cyclo[C(C(C)(CH))CCC(CH3)(O)CHCH]* + O* → cyclo[C(C(C)2)CCC(CH3)(O)CHCH]* + OH* on Ru(10-11) / optB88-vdW//rev-vdW-DF2 (remark: the same calculation in rev-vdW-DF2 missed its lab check) / activation barrier from the separately adsorbed reactants 1.92 eV
the reaction Mo((CH3)3CN)2(N(CH3)2)2* + O* → Mo(CH3C(CH2)(CH3)N)((CH3)3CN)(N(CH3)2)2* + OH* on Mo(110) precovered with 9.1 O per nm², 1.75 nm² cell / RPBE//rev-vdW-DF2 (remark: the layer rearranges into a higher form than its reference, and a lower one may exist) / activation barrier from the separately adsorbed reactants 1.53 eV